| crystal | symmetry | functional | remark | TiB2–NbB2 mixing energy (P6/mmm endmembers as reference) [meV/atom] |
|---|---|---|---|---|
| Ti2NbB6 | R-3m | r²SCAN | doubtful: it includes the strain energy of another functional's geometry | -16.95 |